formula & symmetry & theory & result \\
\hline
Pu3I7Cl & P3m1 & r2SCAN+rVV10 & average Pu Bader charge 1.69 e; average I Bader charge -0.62 e; average Cl Bader charge -0.74 e \\
Pd4Ag3Te & I4/mmm & r2SCAN & average Pd Bader charge -0.15 e; average Ag Bader charge 0.11 e; average Te Bader charge 0.26 e \\
La3Ir4Al7 & C2/m & r2SCAN & average La Bader charge 1.44 e; average Ir Bader charge -3.43 e; average Al Bader charge 1.34 e \\
C22H24CdCl2N8O2S2 & P-1 & r2SCAN+rVV10 & average Cl Bader charge -0.71 e \\
calcium nickel gallium carbide (Ca$_{2}$Ni$_{2}$GaC) & Immm, #71 & r2SCAN & average Ca Bader charge 1.40 e; average Ni Bader charge -0.55 e; average Ga Bader charge -0.32 e; average C Bader charge -1.38 e \\
YPdPt intermetallic & Cmcm, #63 & r2SCAN & average Y Bader charge 1.79 e; average Pd Bader charge -0.81 e; average Pt Bader charge -0.97 e \\
ordered V$_{3}$In$_{0.5}$Ga$_{0.5}$ & Pm$\bar{3}$, #200 & r2SCAN & average V Bader charge 0.39 e; average In Bader charge -1.17 e; average Ga Bader charge -1.15 e \\
ordered Mg$_{0.5}$Zn$_{0.5}$Ga & P4/mmm, #123 & r2SCAN & average Mg Bader charge 1.59 e; average Zn Bader charge -0.37 e; average Ga Bader charge -0.61 e \\
PrIrIn$_{5}$ intermetallic & P4/mmm, #123 & r2SCAN & average Pr Bader charge 1.25 e; average Ir Bader charge -1.37 e; average In Bader charge 0.02 e \\
Na2CeSbS4 & P2/m & r2SCAN & average Na Bader charge 0.87 e; average Ce Bader charge 1.86 e; average Sb Bader charge 1.30 e; average S Bader charge -1.22 e \\
potassium thallium vanadium selenide (K$_{2}$TlVSe$_{4}$) & I$\bar{4}$2m, #121 & r2SCAN+rVV10 & average K Bader charge 0.81 e; average Tl Bader charge 0.52 e; average V Bader charge 1.44 e; average Se Bader charge -0.90 e \\
ordered In$_{0.75}$Al$_{0.25}$ & R$\bar{3}$m, #166 & r2SCAN & average In Bader charge -0.05 e; average Al Bader charge 0.16 e \\
BaSnBi intermetallic & Cmcm, #63 & r2SCAN+rVV10 & average Ba Bader charge 1.22 e; average Sn Bader charge -0.26 e; average Bi Bader charge -0.96 e \\
Ba$_{2}$GaSn intermetallic & P2$_{1}$/m, #11 & r2SCAN & average Ba Bader charge 1.17 e; average Ga Bader charge -0.97 e; average Sn Bader charge -1.37 e \\
sodium ytterbium niobium phosphide (Na$_{5}$YbNbP$_{4}$) & Cc, #9 & r2SCAN & average Na Bader charge 0.82 e; average Yb Bader charge 1.45 e; average Nb Bader charge 1.36 e; average P Bader charge -1.73 e \\
strontium actinium protactinium oxide (Sr$_{2}$AcPaO$_{6}$) & P2$_{1}$/c, #14 & r2SCAN & average Sr Bader charge 1.60 e; average Ac Bader charge 2.24 e; average Pa Bader charge 2.90 e; average O Bader charge -1.39 e \\
MnTi(SO$_{4}$)$_{3}$ & R3c, #161 & r2SCAN+U & average Mn Bader charge 1.68 e; average Ti Bader charge 2.49 e; average S Bader charge 4.13 e; average O Bader charge -1.38 e \\
lanthanum nickel oxide (LaNiO$_{3}$) & I4/mcm, #140 & r2SCAN+U & average La Bader charge 2.17 e; average Ni Bader charge 1.45 e; average O Bader charge -1.21 e \\
Mg$_{2}$Ir$_{3}$Ga$_{2}$ intermetallic & R$\bar{3}$m, #166 & r2SCAN & average Mg Bader charge 1.58 e; average Ir Bader charge -1.43 e; average Ga Bader charge 0.56 e \\
NaLaTe$_{2}$O$_{6}$ & C2/c, #15 & r2SCAN & average Na Bader charge 0.88 e; average La Bader charge 2.25 e; average Te Bader charge 2.33 e; average O Bader charge -1.30 e \\
lanthanum palladium platinum antimonide (La$_{2}$Pd$_{3}$PtSb$_{4}$) & P$\bar{4}$m2, #115 & r2SCAN & average La Bader charge 1.62 e; average Pd Bader charge -0.72 e; average Pt Bader charge -1.06 e; average Sb Bader charge -0.01 e \\
calcium silver bismuth antimonide (Ca$_{2}$Ag$_{2}$BiSb) & Pm, #6 & r2SCAN+rVV10 & average Ca Bader charge 1.41 e; average Ag Bader charge -0.55 e; average Bi Bader charge -0.84 e; average Sb Bader charge -0.88 e \\
Ba$_{2}$AuIn$_{2}$ intermetallic & C2/m, #12 & r2SCAN & average Ba Bader charge 1.19 e; average Au Bader charge -1.25 e; average In Bader charge -0.56 e \\
Ni$_{3}$Cu$_{2}$Ga$_{8}$ intermetallic & Cmmm, #65 & r2SCAN & average Ni Bader charge -0.45 e; average Cu Bader charge -0.44 e; average Ga Bader charge 0.28 e \\